At the HISS level, an As dangling bond with mixed Al/Ga/In back bonds (one of each) near the As-terminated In₀.₅Ga₀.₅As(001)/Al₂O₃ interface (1.1 Å into the In0.5Ga0.5As from interface 1, the upper As-terminated (001) face of In0.5Ga0.5As against Al2O3, total charge 0, reaction: As-H + H2O → As-OH + H2) (remark: one path at one site in one model; an end point may not be fully relaxed; may include a change elsewhere in the stack; more than one step, with one saddle converged; not checked against measurements) shows a saddle-point energy measured from the neutral passivated site and a gas-phase H₂O molecule at infinite separation of 2.02 eV.
According to r2SCAN+rVV10, a Si dangling bond with three Si back-bonds in the near-interface region of Si(001) covered by HfSiO₄ (0.5 Å into the Si from interface 2, the lower (001) face of Si against HfSiO4, total charge 0, reaction: Si-Cl + H2O → Si-OH + HCl) (remark: one path at one site in one model; more than one step, with one saddle converged; not checked against measurements) has a saddle-point energy measured from the neutral passivated site and a gas-phase H₂O molecule at infinite separation of 0.55 eV.